La2MoO6 (space group I41/acd), S(O) (4-fold site), 1 of 24 replaced by r2SCAN+rVV10 → ΔE_sub 4.35 eV
ordered YGa0.2Al0.8(110) surface (space group P4/mmm), 10.1 Å thin film by PBEsol → vacuum work function 3.35 eV
tetragonal germanium phosphide, neutral P(Ge), 32-atom cell, P-rich growth conditions by PBEsol → formation energy 0.14 eV
Ba2HgIn (space group Immm) by HSE06 → calculated band gap 0.00 eV